SnCdBrCl$_{3}$ [Cmcm]; r²SCAN+rVV10; energy above hull: 90 meV/atom; cohesive energy: 2.85 eV/atom; density: 4.13 g/cm³; formation energy with spin-orbit coupling: -1.136 eV/atom